Calculated properties

With r²SCAN, we obtain for AuNi2Zn3 (P4/mmm) an electric field gradient Vzz at Au of 14.8 ×10²¹ V/m² and a ηQ(Au) of 0.00.
Calculations on Co9Nb2V (P4/mmm) with r²SCAN yield a quadratic spin-wave dispersion coefficient of 562 meV Å² and a micromagnetic exchange constant of 8.8 pJ/m.